Computed values

Crystal; Symmetry; System; Theory; Remark; Transverse orbital magnetoresistance Δρ/ρ (averaged over three axes, with field times mean free path at 100 T nm) [%]; Transverse orbital magnetoresistance Δρ/ρ (averaged over three axes, with field times mean free path at 1000 T nm) [%]; Longitudinal orbital magnetoresistance Δρ/ρ (averaged over three axes, with field times mean free path at 100 T nm) [%]; Longitudinal orbital magnetoresistance Δρ/ρ (averaged over three axes, with field times mean free path at 1000 T nm) [%]
Ga12NiLu4; Im-3m; r2SCAN lattice parameters and atomic positions; LAK + Boltzmann transport with a constant mean free path; not checked against measurements; 10; 290; 6.0; 45
Zr5Te4; I4/m; r2SCAN structure; HSE06 + Boltzmann transport with a constant mean free path; not checked against measurements; 2.3; 64; 1.2; 33
Bi2Ni; C2/m; structure optimized with r2SCAN, axes chosen so that a > c > b; r2SCAN+SOC + Boltzmann transport with a constant mean free path; not checked against measurements; 1.7; 49; 0.80; 25
Be12Pd; I4/mmm; r2SCAN lattice parameters and atomic positions; r2SCAN+SOC + Boltzmann transport with a constant mean free path; not checked against measurements; 1.4; 45; 0.33; 7.9
L10 AuCu; P4/mmm; r2SCAN lattice parameters and atomic positions; r2SCAN+SOC + Boltzmann transport with a constant mean free path; "not checked against measurements; the lattice has imaginary phonons at 295 K in one or more functionals"; 0.84; 21; 0.13; 2.5
IrYGe2; Immm; r²SCAN geometry, a < b < c setting; LAK + Boltzmann transport with a constant mean free path; not checked against measurements; 2.3; 49; 0.94; 19
antifluorite Rh2P; -; r2SCAN lattice parameters and atomic positions; HSE06 + Boltzmann transport with a constant mean free path; not checked against measurements; 0.27; 13; 0.075; 2.0
V3S; I-42m; r2SCAN lattice parameters and atomic positions; LAK + Boltzmann transport with a constant mean free path; not checked against measurements; 1.6; 56; 1.1; 40